Calculated properties

[mBEEF] Y₃BiO₄Se₂ (space group Amm2, orthorhombic): volume = 18 Å³/atom
[DFT-r2SCAN] RuRhAl₂ (space group Fm-3m, cubic): electron-phonon coupling constant λ = 0.114, electrons' mean free path at 300 K = 41.98 nm